Simulation summary

| formula | symmetry | method | bulk modulus B0 [GPa] |
|---|---|---|---|
| NaAu4Cd2 | I4/mmm | r²SCAN | 87 |
| BaAs2P | C2/m | r2SCAN+rVV10 | 44 |